PW91 run on B2 AlCo in Pm-3m finished: electronic DOS in a window of about ±0.2 eV centered on the Fermi energy = 0.447 states/eV per atom, average v_F = 3.052 10⁵ m/s
DFT (PBE) run on TaSi2Ge3 in #156 finished: crystallographic density D_x = 5.493 g cm⁻³, mean nearest-neighbour distance = 2.440 Å, lattice constant a = 3.918 Å, lattice parameter c = 10.35 Å, mean Ta-site bond distance (CN = 4) = 2.565 Å
DFT (r2SCAN) run on PtPF in P3m1, at 2 GPa finished: calculated band gap E_g = 0.58 eV
SevenNet-l3i5 (machine-learned potential) run on ScTiLa2O6 in #148 finished: E_form = -3.35 eV atom⁻¹
DFT (PBEsol) run on rock-salt HfN in Fm-3m finished: E_form = -1.95 eV atom⁻¹; vs experimental value: formation enthalpy -373.6 kJ/mol (298.15 K)
vdW-DF-cx run on NbMo3S4Se4 in Pm (remark: doubtful: it includes the strain energy of another functional's geometry) finished: E_form = -0.96 eV atom⁻¹
DFT (PBEsol) run on In3As2Sb in #119 finished: G_VRH = 23.38 GPa, E_VRH = 60.83 GPa, elastic modulus C11 = 87.30 GPa, elastic modulus C12 = 25.50 GPa, elastic modulus C13 = 40.32 GPa, elastic modulus C33 = 70.87 GPa
PET-OMAD-S (machine-learned potential) run on Zn2AsBr in #160 finished: atomic volume = 24.9 Å^3/atom
DFT (PBEsol) run on cubic SrF2, ε_biax = -2% in the (110) plane finished: strain energy = 5.896 meV/atom, mean biaxial stress (tension positive) = -2.705 GPa
rev-vdW-DF2 run on FeNbSe4 in P2/m, at 3 GPa finished: atomic volume = 19.0 Å^3/atom
DFT-LDA run on In2PAs in #8, -1% uniaxial strain parallel to [100] finished: atomic volume = 26.1 Å^3/atom
GW (G0W0 from PBE) run on Sr2ZnN2 in I4/mmm, +2% biaxial strain in the (001) plane finished: calculated band gap E_g = 1.73 eV